Calculated properties

Crystal; Space group; Case; Functional; Remark; Minimum Griffith mode-I fracture toughness over crack-front directions [MPa m^0.5]; Ideally brittle (Griffith) mode I toughness, maximised over crack front orientation [MPa m^0.5]
Al3Ir; P63/mmc; mode I cleavage on (01-12), structure type: Na3As; DFT-r2SCAN; "this method missed its lab check; leaves out plastic flow and lattice trapping"; 0.67; 0.82